- PdLi₂TeO₆ (R3, rhombohedral), Br substitutional on Te (Br_Te), 1 of 4 replaced: r2SCAN+rVV10 substitution energy E_sub 6.94 eV
- Al₇Ni₄Co₃ (P4mm, tetragonal): r2SCAN meta-GGA cell length a 2.827 Å, unit cell dimension c 20.16 Å
- GaAlSeS (P-3m1): rVV10 volume per atom 24.0 Å^3/atom
- RbLiBr2 (Immm): PBEsol+D3 (remark: doubtful: it includes the strain energy of another functional's geometry) heat of formation -1.88 eV atom⁻¹